Simulation summary

formula, symmetry, method, result
AgPS₃, "P4₂/mnm, no. 136", r²SCAN+rVV10, splitting of the top two valence bands 0.00 eV
Fe₄La₃Si₄, "I4̄3m, no. 217", DFT-r2SCAN, Vzz(La) -24.6 ×10²¹ V/m²; La quadrupolar asymmetry parameter ηQ 0.00; magnitude of the La quadrupole coupling constant 122 MHz; position of the highest-frequency peak in the lanthanum NQR spectrum 26.2 MHz; Vzz(Fe) -3.15 ×10²¹ V/m²; Fe quadrupolar asymmetry parameter ηQ 0.00
BaBr₆DyRb, "P3̄1c, no. 163", r²SCAN+rVV10, dNN(Dy–Br) 2.79 Å; dNN(Ba–Br) 3.21 Å; dNN(Rb–Br) 3.38 Å
Cu₃NbNi₄O₁₂, "Im3̄, no. 204", r²SCAN+U, small-sphere absorption in water over the 400–700 nm range 12 μm²/μm³; small-sphere absorption in water over the 700–1350 nm range 15 μm²/μm³
ClCs₅ORb₂, "Cmc2₁, no. 36", r²SCAN+rVV10, volume per atom 69.8 Å³ per atom
Au₂CuIn₂MgY₃, "Amm2, no. 38", DFT-r2SCAN, interband ε2 at 3 eV 12; interband ε2 at 5 eV 6.7
Cs₂F₁₂LiRh₃, "R3̄m, no. 166", DFT-r2SCAN, formation energy from the elements -2.29 eV/atom
K₂Pb₂Se₆U, "C2/m, no. 12", r²SCAN+rVV10, average Bader volume per K atom 22.3 Å³; average Bader volume per Pb atom 26.0 Å³; average Bader volume per U atom 18.9 Å³; average Bader volume per Se atom 38.4 Å³